Calculated properties

Q: What does DFT-HSE06 give for the (C_i–Sn_Si) defect complex in c-silicon (charge -1, spin 1/2, about Cs symmetry, nucleus: Si with 4 Si at 2.35 to 2.36 Å, 4.17 Å from the atom with the most spin) (remark: probably depends on the cell's size; the isotropic part lacks core polarization)?
A: The ²⁹Si A-tensor principal component of least magnitude is -21.3 MHz, the ²⁹Si principal hyperfine coupling constant (intermediate in magnitude) is -21.6 MHz and the silicon-29 hyperfine interaction along the principal axis of strongest coupling is -22.2 MHz.